{"formula": "GaPd₂Fe", "sg": "P4/mmm", "xc": "LDA", "Poisson's ratio (Hill average)": 0.357, "longitudinal speed of sound in a polycrystal [km/s]": 5.181, "transverse speed of sound in a polycrystal [km/s]": 2.441, "elastic Debye temperature [K]": 345.0}
{"formula": "TiK₂PoO₆", "sg": "Fm3̄m", "xc": "r2SCAN", "Poisson's ratio (Hill average)": 0.215, "longitudinal speed of sound in a polycrystal [km/s]": 7.226, "transverse speed of sound in a polycrystal [km/s]": 4.354, "elastic Debye temperature [K]": 611.4}
{"formula": "La₆C₂SnSb", "sg": "Fm3̄m", "xc": "HSE06", "Poisson's ratio (Hill average)": 0.223, "longitudinal speed of sound in a polycrystal [km/s]": 4.458, "transverse speed of sound in a polycrystal [km/s]": 2.663, "elastic Debye temperature [K]": 288.8}
{"formula": "Y3GaO", "sg": "Pm-3m", "xc": "LDA", "Poisson's ratio (Hill average)": 0.259, "longitudinal speed of sound in a polycrystal [km/s]": 5.414, "transverse speed of sound in a polycrystal [km/s]": 3.087, "elastic Debye temperature [K]": 379.4}
{"formula": "VRbN₂", "sg": "Fd3̄m", "xc": "LDA", "Poisson's ratio (Hill average)": 0.364, "longitudinal speed of sound in a polycrystal [km/s]": 6.386, "transverse speed of sound in a polycrystal [km/s]": 2.950, "elastic Debye temperature [K]": 384.5}
{"formula": "perovskite-type Rh₃LaB", "xc": "r2SCAN+rVV10", "Poisson's ratio (Hill average)": 0.333, "longitudinal speed of sound in a polycrystal [km/s]": 5.280, "transverse speed of sound in a polycrystal [km/s]": 2.644, "elastic Debye temperature [K]": 355.2}
{"formula": "W₅Ti₃", "sg": "Im3̄m", "xc": "PBEsol", "Poisson's ratio (Hill average)": 0.379, "longitudinal speed of sound in a polycrystal [km/s]": 4.724, "transverse speed of sound in a polycrystal [km/s]": 2.086, "elastic Debye temperature [K]": 281.2}
{"formula": "InLiCs₂Cl₆", "sg": "Fm3̄m", "xc": "r2SCAN", "Poisson's ratio (Hill average)": 0.267, "longitudinal speed of sound in a polycrystal [km/s]": 3.463, "transverse speed of sound in a polycrystal [km/s]": 1.953, "elastic Debye temperature [K]": 214.1}
{"formula": "ScPd3B", "sg": "Pm-3m", "xc": "PBEsol", "Poisson's ratio (Hill average)": 0.439}
{"formula": "MoTiSr₂O₆", "sg": "Fm3̄m", "xc": "HSE06", "Poisson's ratio (Hill average)": 0.279, "longitudinal speed of sound in a polycrystal [km/s]": 7.670, "transverse speed of sound in a polycrystal [km/s]": 4.247, "elastic Debye temperature [K]": 614.0}
{"formula": "BaKAs", "sg": "F4̄3m", "xc": "PBEsol", "Poisson's ratio (Hill average)": 0.295, "longitudinal speed of sound in a polycrystal [km/s]": 3.287, "transverse speed of sound in a polycrystal [km/s]": 1.771, "elastic Debye temperature [K]": 174.8}
{"formula": "ScIr2Ga", "sg": "Fm-3m", "xc": "PBEsol", "Poisson's ratio (Hill average)": 0.296, "longitudinal speed of sound in a polycrystal [km/s]": 5.040, "transverse speed of sound in a polycrystal [km/s]": 2.714, "elastic Debye temperature [K]": 367.3}
{"formula": "NbRuCu4", "sg": "F-43m", "xc": "r2SCAN", "Poisson's ratio (Hill average)": 0.331, "longitudinal speed of sound in a polycrystal [km/s]": 5.707, "transverse speed of sound in a polycrystal [km/s]": 2.869, "elastic Debye temperature [K]": 411.5}
{"formula": "V3IrN", "sg": "Pm-3m", "xc": "BEEF-vdW", "Poisson's ratio (Hill average)": 0.303, "longitudinal speed of sound in a polycrystal [km/s]": 6.481, "transverse speed of sound in a polycrystal [km/s]": 3.444, "elastic Debye temperature [K]": 499.6}
{"formula": "Mo₃Cr", "sg": "Fm3̄m", "case": "at 5 GPa", "xc": "optB88-vdW", "Poisson's ratio (Hill average)": 0.314, "longitudinal speed of sound in a polycrystal [km/s]": 6.677, "transverse speed of sound in a polycrystal [km/s]": 3.474, "elastic Debye temperature [K]": 473.5}
{"formula": "LuIn3", "sg": "Pm-3m", "case": "on the lattice of NpIn3", "xc": "PBEsol", "Poisson's ratio (Hill average)": 0.293, "longitudinal speed of sound in a polycrystal [km/s]": 3.183, "transverse speed of sound in a polycrystal [km/s]": 1.721, "elastic Debye temperature [K]": 199.3, "observed": "unstrained LuIn3 (AuCu3 type, Pm-3m): Debye temperature = 151 K (single crystal, Bloch-Grüneisen fit to resistivity)"}